At the HSE06 with independent particles, at 589 nm level, ScKGe<sub>2</sub>O<sub>6</sub> in C2/c, no. 15 (wavelength: 589) shows a refractive index n at 589 nm from the HSE06 band structure (below the direct band gap) of 1.75 and a birefringence Δn at 589 nm from the HSE06 band structure (for a photon energy below the direct gap) of 0.046.
According to r2SCAN with the gap of HSE06, with independent particles, Ti<sub>4</sub>CaSr<sub>3</sub>O<sub>12</sub> in Pm, no. 6 has a highest principal refractive index n<sub>max</sub> (λ → ∞) of 2.21 and a WDD single-effective-oscillator energy E<sub>o</sub> of 7.4 eV.
At the r2SCAN level, InCoF<sub>6</sub> in R-3, no. 148 shows a D<sub>calc</sub> of 4.56 g/cm³, a decomposition energy (negative if stable) of 14 meV per atom and a cohesive energy of 4.02 eV per atom.
According to Boltzmann equation in r2SCAN, with Bi's mass set to 138.9, low-temperature monoclinic BiPO<sub>4</sub> (temperature: 300, mass of: Bi, mass: 138.9) has an average lattice thermal conductivity at 300 K (BTE, r2SCAN) with the atomic mass of one element changed of 1.52 W/mK, a r2SCAN Boltzmann-transport lattice thermal conductivity κ<sub>l</sub> along the best-conducting direction at 300 K after mass substitution on one element of 1.86 W/mK, a κ<sub>lat</sub> along the lowest-conductivity axis (T = 300 K, BTE, r²SCAN, mass of one atomic species changed) of 1.30 W/mK, a lattice thermal conductivity anisotropy κ<sub>max</sub>/κ<sub>min</sub> at 300 K with one element's mass changed (BTE, r2SCAN) of 1.43, a κ<sub>lat</sub> (avg., isotopically pure, 300 K, r2SCAN-BTE, mass of one element modified) of 1.53 W/mK and an average phonon linewidth-to-frequency ratio at 300 K from the r2SCAN Boltzmann transport equation with the mass of one element modified of 4.61 %.
At the r2SCAN with independent particles and HSE06's gap level, Sr2La2O5 in Cmcm shows an Abbe number (ν<sub>d</sub>) of 36.4.
At the r2SCAN+rVV10 level, the (111) facet of In<sub>3</sub>AuZr<sub>4</sub> in P4/mmm, no. 123 shows a surface energy σ of 1.69 J m⁻².
According to HSE06+D3, TaTlSe<sub>3</sub> in Pnma, no. 62 has a D<sub>calc</sub> of 8.50 g/cm³ and a decomposition energy (negative if stable) of 9 meV per atom.
At the Boltzmann equation in r2SCAN level, ScSr<sub>2</sub>SbO<sub>6</sub> in P2<sub>1</sub>/c, no. 14 shows an off-diagonal fraction κ<sub>OD</sub>/κ<sub>L</sub> at 300 K (BTE, r2SCAN) of 14.99 %, a highest-to-lowest directional ratio of lattice thermal conductivity κ<sub>l</sub> at 300 K obtained by solving the BTE with r2SCAN force constants of 1.20, a lattice thermal conductivity along the least conductive direction at 300 K (r2SCAN) of 3.16 W/mK, a mean relative spectral width of the phonon modes at 300 K from Boltzmann transport theory at the r²SCAN level of 2.49 % and a mean κ<sub>lat</sub> at T = 300 K obtained by solving the phonon Boltzmann equation with r2SCAN force constants of 3.41 W/mK.